Formula	Symmetry	System	Functional	Remark	Classical barrier for hole capture at charge state -2 (configuration-coordinate diagram) [eV]
beta-Ga2O3	C2/m	vacancy of Ga next to interstitial H, on the Ga site with 4 O neighbours at a mean 1.84 Å, net spin 1 μB at charge -1 and 0 μB at charge -2, in a metastable form at charge -2	HSE06	the host also self-traps holes; from an extrapolated curve; such barriers missed their lab check, and real ones can be far lower	0.24